Calculated properties

* Na2Pb2S3 in C2/m: HSE06 hybrid DFT cell parameter a 14.06 Å, lattice constant b 4.304 Å, lattice constant c 7.130 Å, D_calc 4.566 g cm⁻³, average nearest-neighbor distance ⟨d_NN⟩ 2.683 Å, angle β between the conventional lattice vectors a and c 110.2 °
* CuSbSe in P213, Sn dopant on a Sb site, substituted fraction x = 1/8: PET-OMat-S (machine-learned potential) substitution energy -0.38 eV
* PdZn5 in Cmmm, (010) surface, 11.5 Å film: r2SCAN meta-GGA average nearest-neighbor distance ⟨d_NN⟩ 2.674 Å, geometric slab thickness excluding atomic radii 9.655 Å, minimum nearest-neighbour distance 2.663 Å
* SrHgPb in P63mc, (11-20) surface, 5.0 Å film: HSE06 hybrid DFT computed band-gap energy 0.46 eV
* K2Ag2ZrTe4 in C2, neutral K vacancy, periodic cell with 36 atoms: DFT-LDA computed maximum bandgap in the neighbourhood of the Fermi energy 1.283 eV, computed E_gap (HOMO-LUMO) 0.000 eV
* La4PdAg3 in P4/mmm, (110) surface plane, 10.6 Å slab: r²SCAN+rVV10 work function 2.89 eV
* Ba2Pd3AuSn4 in P-4m2: DFT (PBEsol) DOS within ~0.4 eV of E_F 0.532 states/eV per atom
* Hf3ZrBi2As2 in P3m1, Pb dopant on an As site (next to 6 Hf), substituted fraction x = 1/8: r2SCAN meta-GGA DOS within ~0.4 eV of E_F 0.353 states/eV per atom
* PtSnTe in Pca21, neutral Pt-on-Te antisite, 24-atom cell, from the pure elements: MACE-MPA-0 (machine-learned potential) formation enthalpy 1.72 eV
* WAlO4 in C2/m, V substituting for Al, 1 in 8: r²SCAN0 computed maximum bandgap in the neighbourhood of the Fermi energy 3.103 eV, computed E_gap (HOMO-LUMO) 3.103 eV, total spin moment per cell 2 μB, highest spin magnetic moment among all atomic sites 1.662 μB
* O3-NaTiS2 in R-3m: r2SCAN meta-GGA formation enthalpy -1.60 eV/atom
* YAuO in P4/nmm: MACE-MPA-0 (machine-learned potential) min. optical phonon freq. at Γ (imag. as negative) 59.50 cm-1
* Ga4Al4TeSe7 in P3m1, neutral Ga vacancy (site 1 of 4), 48-atom supercell, referenced to the pure elements: HSE06+D3(BJ) (remark: doubtful: it includes the strain energy of another functional's geometry) formation enthalpy 1.86 eV
* C15 ZrCo2, Y dopant on a Zr site, substituted fraction x = 1/8: r2SCAN meta-GGA cell parameter a 6.866 Å, average of the 16 shortest interatomic distances from the doping site 2.916 Å, ΔV/V (per-atom volumes) 1.116 %
* BaSi2 in P4332, (001) surface, 8.3 Å film: DFT (PBEsol) computed band-gap energy 0.00 eV; vs observed: bulk BaSi2 (orthorhombic): band gap 1.3 eV (polycrystal, resistivity vs temperature)
* CsUAuTe3 in Cmcm: PBEsol+SOC magnetic moment per atom 0.28 Bohr magnetons per atom